Computed values

1. HfB2 [P6/mmm], Zr migration by the vacancy mechanism, on Hf's site, paired with a vacancy of Hf, rich limits set by the pure elements or spontaneous vacancies, ignoring other compounds: PBEsol on r²SCAN geometries (remark: the same calculation in r2SCAN missed its lab check; may not be converged with the cell's size; diffusion in real samples may be far faster) activation energy of diffusion with equilibrium vacancies (Hf-rich) 11.84 eV, activation energy of diffusion with equilibrium vacancies (B-rich) 8.60 eV
2. orthorhombic ZrSi2 (zirconium silicide) [Cmcm, orthorhombic], Ca diffusion by exchange with a vacancy, on Si's site, paired with a vacancy of Si, axes c < a < b, rich limits set by the pure elements or spontaneous vacancies, ignoring other compounds: RPBE on r²SCAN geometries (remark: the same calculation in r2SCAN missed its lab check; diffusion in real samples may be far faster) activation energy of diffusion with equilibrium vacancies (Zr-rich) 0.69 eV, activation energy of diffusion with equilibrium vacancies (Si-rich) 1.51 eV
3. cubic TiN (titanium nitride) [Fm-3m, cubic], Rh diffusion by exchange with a vacancy, on Ti's site, paired with a vacancy of Ti, rich limits set by the pure elements or spontaneous vacancies, ignoring other compounds: RPBE on r²SCAN geometries (remark: the same calculation in r2SCAN missed its lab check; diffusion in real samples may be far faster) activation energy of diffusion with equilibrium vacancies (Ti-rich) 4.02 eV, activation energy of diffusion with equilibrium vacancies (N-rich) 2.26 eV
4. hexagonal TaN (tantalum nitride) [P-62m, hexagonal], Pd diffusion by exchange with a vacancy, on Ta's site, paired with a vacancy of Ta, rich limits set by the pure elements or spontaneous vacancies, ignoring other compounds: optB86b-vdW on r²SCAN geometries (remark: the same calculation in r2SCAN missed its lab check; may not be converged with the cell's size; diffusion in real samples may be far faster) activation energy of diffusion with equilibrium vacancies (Ta-rich) 6.51 eV, activation energy of diffusion with equilibrium vacancies (N-rich) 3.83 eV
5. tetragonal CNTi2 [I41/amd, tetragonal], vacancy-assisted diffusion of substitutional Ta on Ti sites, an ordered alloy: optB86b-vdW on r²SCAN geometries (remark: the same calculation in r2SCAN missed its lab check; diffusion in real samples may be far faster) activation energy of diffusion with equilibrium vacancies (against bulk Ti) 10.41 eV
6. orthorhombic TiSi2 (titanium silicide) [Cmcm, orthorhombic], K diffusion by exchange with a vacancy, on Si's site, paired with a vacancy of Si, axes a < c < b, rich limits set by the pure elements or spontaneous vacancies, ignoring other compounds: r2SCAN (remark: this method missed its lab check; diffusion in real samples may be far faster) activation energy of diffusion with equilibrium vacancies (Ti-rich) 0.39 eV, activation energy of diffusion with equilibrium vacancies (Si-rich) 1.09 eV
7. Mo3Al [Pm-3n], Ta migration by the vacancy mechanism, on Mo's site, paired with a vacancy of Mo, rich limits set by the pure elements or spontaneous vacancies, ignoring other compounds: r2SCAN (remark: this method missed its lab check; an upper bound; diffusion in real samples may be far faster) activation energy of diffusion with equilibrium vacancies (Mo-rich) 6.91 eV, activation energy of diffusion with equilibrium vacancies (Al-rich) 6.57 eV
8. cubic NiSi2 (nickel silicide) [Fm-3m, cubic], K diffusion by exchange with a vacancy, on Si's site, paired with a vacancy of Si, rich limits set by the pure elements or spontaneous vacancies, ignoring other compounds: r2SCAN (remark: this method missed its lab check; diffusion in real samples may be far faster) activation energy of diffusion with equilibrium vacancies (Ni-rich) 0.47 eV, activation energy of diffusion with equilibrium vacancies (Si-rich) 0.64 eV
9. Ti3SiC2 [P63/mmc], Sn migration by the vacancy mechanism, on Si's site, paired with a vacancy of Si: r2SCAN (remark: this method missed its lab check; diffusion in real samples may be far faster) activation energy of diffusion with equilibrium vacancies (against bulk Si) 2.84 eV
10. tetragonal Nb4N3 (niobium nitride) [I4/mmm, tetragonal], Os diffusion by exchange with a vacancy, on Nb's site, paired with a vacancy of Nb, rich limits set by the pure elements or spontaneous vacancies, ignoring other compounds: PBEsol on r²SCAN geometries (remark: the same calculation in r2SCAN missed its lab check; diffusion in real samples may be far faster) activation energy of diffusion with equilibrium vacancies (Nb-rich) 5.28 eV, activation energy of diffusion with equilibrium vacancies (N-rich) 3.24 eV
11. cubic Ni3Si (nickel silicide) [Pm-3m, cubic], Na diffusion by exchange with a vacancy, on Ni's site, paired with a vacancy of Ni, rich limits set by the pure elements or spontaneous vacancies, ignoring other compounds: r2SCAN (remark: this method missed its lab check; an upper bound; diffusion in real samples may be far faster) activation energy of diffusion with equilibrium vacancies (Ni-rich) 2.41 eV, activation energy of diffusion with equilibrium vacancies (Si-rich) 1.83 eV
12. cubic Ru-Al compound RuAl [Pm-3m, cubic], Ca diffusion by exchange with a vacancy, on Ru's site, paired with a vacancy of Ru, rich limits set by the pure elements or spontaneous vacancies, ignoring other compounds: RPBE on r²SCAN geometries (remark: the same calculation in r2SCAN missed its lab check; an upper bound; diffusion in real samples may be far faster) activation energy of diffusion with equilibrium vacancies (Ru-rich) 3.36 eV, activation energy of diffusion with equilibrium vacancies (Al-rich) 2.09 eV